Calculated properties

Ni2RuInC (No. 123) was studied in LAK, where its electronic DOS in a window of about ±0.2 eV centered on the Fermi energy equals 0.448 states/eV per atom.
Within PBEsol, Ge2Sn2STe3 (No. 99) is found to have a ΔE_f of -0.19 eV/atom.
GaIn6As7 (No. 146) was studied in r2SCAN, where its cell volume per atom equals 27.6 Å^3/atom.
Ni2PdSi6 (No. 139) was studied in MACE-MPA-0 (machine-learned potential), where its bulk modulus K equals 148 GPa.
Within SevenNet-0 (machine-learned potential), Al2In3AsSb4 (No. 44) is found to have a shear modulus (VRH average) of 14.50 GPa, an E_VRH of 39.15 GPa, a Poisson's ratio ν_H in the Hill approximation of 0.350, a Vickers hardness predicted by an empirical model of 2.189 GPa, an isotropic aggregate V_P of 3.572 km/s and an isotropic aggregate V_S of 1.715 km/s.
Within MACE-MPA-0 (machine-learned potential), IrBa4Se6 (No. 167) is found to have a single-crystal elastic constant C44 of 8.62 GPa, a Poisson's ratio ν_H in the Hill approximation of 0.307, an isotropic aggregate V_P of 2.724 km/s, an isotropic aggregate V_S of 1.437 km/s and an elastic Debye temperature θ_D of 151.0 K.
Hf2GeSiO8 (P-4m2) (+0.5% biaxial strain in the (001) plane) was studied in PET-MAD-S 1.6+D3(BJ) (machine-learned potential), where its ΔE vs. the undeformed cell equals 0.508 meV per atom and its mean in-plane stress (negative in compression) equals 1.380 GPa.
SnY4PTe2 (No. 74) was studied in HSE03, where its calculated E_gap equals 0.00 eV.
In2CoCa (No. 63) was studied in r2SCAN, where its density ρ equals 6.393 g/cm^3, its mean nearest-neighbor separation equals 2.724 Å, its a-axis length equals 4.296 Å, its unit cell dimension b equals 10.57 Å, its c equals 7.520 Å and its mean distance d_avg of the 9 nearest atoms from the Co site equals 2.822 Å.
Within HSE06, SnPb2S3 (No. 71) is found to have a calculated E_gap of 0.37 eV.
Ca2NiN2 (C2/m) (+1% uniaxial strain along [010]) was studied in r²SCAN+rVV10, where its electronic DOS in a window of about ±0.2 eV centered on the Fermi energy equals 0.249 states/eV per atom, its ΔE vs. the undeformed cell equals 0.851 meV per atom and its σ (uniaxial, tension positive) equals 1.833 GPa.
Bi2Zr3LuLa4Sb2 (No. 5) was studied in r2SCAN, where its mean distance d_avg of the 8 nearest atoms from the Lu site equals 3.169 Å.